First-principles data

Compound  Symmetry  System  Theory  Remark  CBM effective mass [m0]
SnO  -  atomically thin sheet, uniaxial strain of +1.2% parallel to the shortest primitive vector  PBE  doubtful  0.96
AlB5N3P3  Cm  -  PBE+D3(BJ)  -  0.52
LaAgSTe  #14  -  PBE  -  0.38
ZnTlGaO4  #160  uniaxial [11-20] strain of +1%  PBE  -  0.11
nitratine (NaNO3)  #167  -  PBEsol  -  2.47
ordered In0.5Al0.25Ga0.25N  #156  uniaxial strain ∥ [11-20]: +1.6%, transverse dimensions constant  PBEsol  -  0.09
Ba2SrTi3O9  #38  -  r2SCAN  -  0.73
SnScSbTe4  -  atomically thin sheet  BLYP  -  0.32